orthorhombic CsKSe (cesium potassium selenide) (Pnma, no. 62); r²SCAN+rVV10; electron effective mass along a: 0.28 m₀; electron effective mass along the c axis: 0.29 m₀; b-axis electron effective mass: 0.31 m₀
monoclinic GeRbS3Sc (P21/m, no. 11); r²SCAN+rVV10; b-axis electron effective mass: 0.21 m₀; me* at 9° from a: 3.5 m₀; me* (9° from c*): 4.7 m₀
orthorhombic Li2O7Si3 (Pbcm, no. 57); r2SCAN; b-axis electron effective mass: 0.53 m₀; electron effective mass along a: 0.56 m₀; electron effective mass along the c axis: 0.58 m₀
triclinic B4O11Sc2Sr2 (P-1, no. 2); r2SCAN; me* at 3° from the (010) plane normal: 5.4 m₀; me* at 26° from c: 22 m₀; me* at 26° from a: 40 m₀